[ωB97M-V//ωB97X-D3(BJ)] gas-phase dissociative electron attachment e⁻ + WOF4(OMe2) → WF4(OMe2)⁻ (as loosely held pieces) + O (remark: not checked against measurements): thermochemical threshold energy at 0 K = 5.52 eV
[PBE0-D3(BJ)//ωB97X-D3(BJ)] Cl⁻ formation from gaseous CCl₃Br by electron-induced ion-pair dissociation, leaving CCl₂Br⁺ (remark: not checked against measurements): thermochemical threshold energy at 0 K = 7.24 eV
[ωB97M-V//ωB97X-D3(BJ)] the gas-phase ion-pair formation e⁻ + CrF3 → CrF2⁺ + F⁻ + e⁻ (remark: not checked against measurements): thermochemical threshold energy at 0 K = 10.98 eV
[ωB97M-V//ωB97X-D3(BJ)] gas-phase electron-impact dissociative ionization e + WOF₄(AsH₃) → WOF₃(AsH₃)⁺ + F + 2e (remark: not checked against measurements): thermochemical threshold energy at 0 K = 12.67 eV
[r2SCAN-D4//ωB97X-D3(BJ)] gas-phase dissociative electron attachment e⁻ + InH2(SiMe3) → InH(SiMe3)⁻ + H (remark: not checked against measurements): thermochemical threshold energy at 0 K = 1.53 eV
[B2GP-PLYP-D3(BJ)//ωB97X-D3(BJ)] the gas-phase dissociative electron attachment e⁻ + TiCpCl → TiCp⁻ + Cl (remark: not checked against measurements; a ground state's spin is unsure): thermochemical threshold energy at 0 K = 5.05 eV
[ωB97M-V//ωB97X-D3(BJ)] gas-phase electron-impact dissociative ionization e + SbFCl → SbCl⁺ + F + 2e (remark: not checked against measurements): thermochemical threshold energy at 0 K = 12.71 eV
[ωB97M-V//ωB97X-D3(BJ)] gas-phase ion-pair formation e⁻ + EtCpH → EtCp⁺ + H⁻ + e⁻, parent molecule: 1-ethylcyclopentadiene (remark: not checked against measurements; a ground state's spin is unsure): thermochemical threshold energy at 0 K = 10.55 eV
[ωB97M-V//ωB97X-D3(BJ)] gas-phase dissociative ionization e⁻ + HfH(vinyl)3 → Hf(vinyl)3 + H⁺ + 2 e⁻ (remark: not checked against measurements): thermochemical threshold energy at 0 K = 16.81 eV
[ωB97M-V//ωB97X-D3(BJ)] the gas-phase ion-pair formation e⁻ + TiCl4(OMe2) → TiCl4⁻ + Me2O⁺ + e⁻ (remark: not checked against measurements): thermochemical threshold energy at 0 K = 7.04 eV
[PBE0-D3(BJ)//ωB97X-D3(BJ)] the gas-phase dissociative ionization e⁻ + Nb(SiH3)Cl4 → NbCl4⁺ + SiH3 + 2 e⁻ (remark: not checked against measurements): thermochemical threshold energy at 0 K = 9.16 eV
[ωB97M-V//ωB97X-D3(BJ)] dissociative ionization of gaseous Sn(SiCl₃)Cl₃ to SnCl₃⁺ + SiCl₃ + 2e⁻ by electron impact (remark: not checked against measurements): thermochemical threshold energy at 0 K = 11.30 eV
[r2SCAN-D4//ωB97X-D3(BJ)] gas-phase ion-pair formation e⁻ + n-C4F9 → n-C3F7⁺ + CF2⁻ + e⁻, parent molecule: nonafluorobutyl radical (remark: not checked against measurements): thermochemical threshold energy at 0 K = 11.11 eV
[CCSD(T)//ωB97X-D3(BJ)] dissociative ionization of gaseous ScF₂ into ScF + F⁺ + 2 e⁻ by electron impact (remark: not checked against measurements): thermochemical threshold energy at 0 K = 23.76 eV
[r2SCAN-D4//ωB97X-D3(BJ)] the gas-phase dissociative ionization e⁻ + AsH2 → AsH⁺ + H + 2 e⁻ (remark: not checked against measurements): thermochemical threshold energy at 0 K = 12.73 eV
[PBE0-D3(BJ)//ωB97X-D3(BJ)] As(CF₃)⁻ formation through loss of neutral CF₃ in DEA to gaseous As(CF₃)₂ (remark: not checked against measurements): thermochemical threshold energy at 0 K = 0.69 eV
[B2GP-PLYP-D3(BJ)//ωB97X-D3(BJ)] gas-phase dissociative ionization e⁻ + PH2(NHMe) → PH2 + NHMe⁺ (rearranged) + 2 e⁻ (remark: not checked against measurements): thermochemical threshold energy at 0 K = 8.95 eV
[B2GP-PLYP-D3(BJ)//ωB97X-D3(BJ)] the gas-phase dissociative ionization e⁻ + PH(SiH3) → P(SiH3) + H⁺ + 2 e⁻ (remark: not checked against measurements): thermochemical threshold energy at 0 K = 16.75 eV
[PBE0-D3(BJ)//ωB97X-D3(BJ)] gas-phase electron-impact dissociative ionization e + SiH₂(NH₂) → SiH(NH₂)⁺ + H + 2e (remark: not checked against measurements): thermochemical threshold energy at 0 K = 10.58 eV
[PBE0-D3(BJ)//ωB97X-D3(BJ)] dissociative ionization of gaseous WOBr₄ into WBr₄ + O⁺ + 2 e⁻ by electron impact (remark: not checked against measurements): thermochemical threshold energy at 0 K = 19.58 eV
[r2SCAN-D4//ωB97X-D3(BJ)] H⁻ formation from gaseous GeH₂(GeH₃) by electron-induced ion-pair dissociation, leaving GeH(GeH₃)⁺ (remark: not checked against measurements): thermochemical threshold energy at 0 K = 10.10 eV
[CCSD(T)//ωB97X-D3(BJ)] Br⁻ production by DEA to gas-phase MoClBr₂ with MoClBr as the neutral fragment (remark: not checked against measurements): thermochemical threshold energy at 0 K = 0.04 eV
[B2GP-PLYP-D3(BJ)//ωB97X-D3(BJ)] gas-phase dissociative ionization e⁻ + TeMeBr → TeMe + Br⁺ + 2 e⁻ (remark: not checked against measurements): thermochemical threshold energy at 0 K = 13.79 eV
[PBE0-D3(BJ)//ωB97X-D3(BJ)] gas-phase dissociative ionization e⁻ + Ta(O)Me3 → Ta(O)Me2⁺ + CH3 + 2 e⁻ (remark: not checked against measurements): thermochemical threshold energy at 0 K = 10.69 eV